Calculated properties

harmonic transition-state theory on RPBE//rev-vdW-DF2 run on elementary step NH* + O* → OH* + N* on tetragonal MoSi2(112) with Si termination finished: base-10 logarithm of the per-site forward rate constant in s⁻¹ at 200 °C and unit coverages = 8.7, base-10 logarithm of the per-site forward rate constant in s⁻¹ at 300 °C and unit coverages = 9.5, base-10 logarithm of the per-site forward rate constant in s⁻¹ at 400 °C and unit coverages = 10.1
harmonic transition-state theory on r²SCAN+rVV10//rev-vdW-DF2 run on surface reaction SiH3CH3(ads) → SiH2CH3(ads) + H(ads) on C49-TiSi2(021) with Si termination (lattice parameters a < c < b) (remark: the same calculation in rev-vdW-DF2 missed its lab check on barriers; DFT didn't follow the whole path) finished: 200 °C forward rate constant, log10(k/s⁻¹) = 12.8, 300 °C forward rate constant, log10(k/s⁻¹) = 12.6, 400 °C forward rate constant, log10(k/s⁻¹) = 12.5, log₁₀(k_−1/s⁻¹), reverse step, per site with θ = 1 for each reacting adsorbate, T = 300 °C = 1.8, log10 of the reaction probability per incident gas molecule at 300 °C = -0.5
harmonic transition-state theory on RPBE//rev-vdW-DF2 run on surface reaction CH3CH2CH2CH3_ads → CH3CH2CH2CH2_ads + H_ads on IrAl(110), Al/Ir termination (remark: the reactant is unbound in this method, so this means little) finished: 200 °C forward rate constant, log10(k/s⁻¹) = 3.9, 300 °C forward rate constant, log10(k/s⁻¹) = 5.3, 400 °C forward rate constant, log10(k/s⁻¹) = 6.3
harmonic transition-state theory on RPBE//rev-vdW-DF2 run on reaction Rh(acac)(CO)* → Rh(acac)* + CO* on Rh(211), acac: acetylacetonate finished: 200 °C forward rate constant, log10(k/s⁻¹) = 6.7, 300 °C forward rate constant, log10(k/s⁻¹) = 7.6, 400 °C forward rate constant, log10(k/s⁻¹) = 8.3, log₁₀(k_−1/s⁻¹), reverse step, per site with θ = 1 for each reacting adsorbate, T = 300 °C = 6.9
harmonic transition-state theory on r²SCAN+rVV10//rev-vdW-DF2 run on MoF2* → MoF* + F* on Mo(110) already carrying 8.0 × 10¹⁴ N adatoms/cm², surface cell area 1.12 nm² (remark: the same calculation in rev-vdW-DF2 missed its lab check on clean surfaces' barriers; the surface itself rearranges; only an estimate, as no saddle converged) finished: 200 °C forward rate constant, log10(k/s⁻¹) = 9.8, 300 °C forward rate constant, log10(k/s⁻¹) = 10.3, 400 °C forward rate constant, log10(k/s⁻¹) = 10.7, log₁₀(k_−1/s⁻¹), reverse step, per site with θ = 1 for each reacting adsorbate, T = 300 °C = 10.3
harmonic transition-state theory on r²SCAN+rVV10//rev-vdW-DF2 run on Ta(C2H5)I4(a) + H(a) → TaI4(a) + C2H6(a) on Al3Ta(110) (Al-terminated) (remark: the same calculation in rev-vdW-DF2 missed its lab check on barriers) finished: base-10 logarithm of the per-site forward rate constant in s⁻¹ at 200 °C and unit coverages = 4.5, base-10 logarithm of the per-site forward rate constant in s⁻¹ at 300 °C and unit coverages = 5.9, base-10 logarithm of the per-site forward rate constant in s⁻¹ at 400 °C and unit coverages = 7.0, log₁₀(k_−1/s⁻¹), reverse step, per site with θ = 1 for each reacting adsorbate, T = 300 °C = -9.6
harmonic transition-state theory on rev-vdW-DF2 run on reaction SiClI* → SiI* + Cl* on Si-terminated ZrSi2(021) (axes c < a < b) (remark: this method missed its lab check on barriers; the saddle is mainly another motion than the bond's breaking) finished: 200 °C forward rate constant, log10(k/s⁻¹) = 9.9, 300 °C forward rate constant, log10(k/s⁻¹) = 10.3, 400 °C forward rate constant, log10(k/s⁻¹) = 10.6, log₁₀(k_−1/s⁻¹), reverse step, per site with θ = 1 for each reacting adsorbate, T = 300 °C = 2.9
harmonic transition-state theory on RPBE//rev-vdW-DF2 run on RuSi(110) surface process RuCl2(CO)3* + SiH3* → RuCl(CO)3* + SiH3Cl* (CsCl-type crystal, terminated by Ru and Si atoms) (remark: a lower path, on which other bonds change too, may exist; a much lower path may exist) finished: base-10 logarithm of the per-site forward rate constant in s⁻¹ at 200 °C and unit coverages = -3.1, base-10 logarithm of the per-site forward rate constant in s⁻¹ at 300 °C and unit coverages = -0.4, base-10 logarithm of the per-site forward rate constant in s⁻¹ at 400 °C and unit coverages = 1.6, log₁₀(k_−1/s⁻¹), reverse step, per site with θ = 1 for each reacting adsorbate, T = 300 °C = -6.7